Simulation summary

HSE predicts that monoclinic CdAlSiN<sub>3</sub> in #4 has a volume per atom of 11 A^3/atom.

HSE predicts that tetragonal HfTiN<sub>2</sub>S in #107 has a volume per atom of 18 A^3/atom.

r²SCAN gives orthorhombic RuPt in #51 a DOS near E<sub>F</sub> (about ±0.4 eV) of 1.448 states/eV per atom and a highest zone-center phonon frequency of the computed cell of 208.3 cm^-1.

GGA-PBEsol gives Cu2In4SbAsTe4 in C222 a lowest zone-centre optic mode frequency (negative when imaginary) of 38.15 cm^-1.